{"compound": "CaCdP4Si2", "space_group": "I-4", "method": "r²SCAN", "ΔHf [eV per atom]": -0.48}
{"compound": "Cr4AlB6", "space_group": "Cmmm", "method": "r²SCAN", "ΔHf [eV per atom]": -0.37}
{"compound": "Na4Cu3FeO8", "space_group": "R-3m", "method": "r²SCANh", "ΔHf [eV per atom]": -1.29}
{"compound": "BaGe2O5", "space_group": "Cmce", "method": "HSE06", "ΔHf [eV per atom]": -2.09}
{"compound": "Cd3BeSe4", "space_group": "I-42m", "method": "r²SCAN", "ΔHf [eV per atom]": -0.78}
{"compound": "Pd5SnSe2", "space_group": "I4/mmm", "method": "r²SCAN", "ΔHf [eV per atom]": -0.42}
{"compound": "Al2BiSb", "space_group": "P-4m2", "method": "r²SCAN+rVV10", "ΔHf [eV per atom]": -0.10}
{"compound": "PbBPO5", "space_group": "P3121", "method": "r²SCAN", "ΔHf [eV per atom]": -2.29}
{"compound": "YTa2Ru3", "space_group": "P4/mmm", "method": "r²SCAN", "ΔHf [eV per atom]": -0.46}
{"compound": "ordered Tl3Te1.5S0.5", "space_group": "C2/m", "method": "r²SCAN+rVV10", "ΔHf [eV per atom]": -0.30}
{"compound": "CaRuSi2", "space_group": "P2_1/m", "method": "r²SCAN", "ΔHf [eV per atom]": -0.69}
{"compound": "ordered Ba0.75Ca0.25O", "space_group": "Amm2", "method": "PBE0", "ΔHf [eV per atom]": -2.60}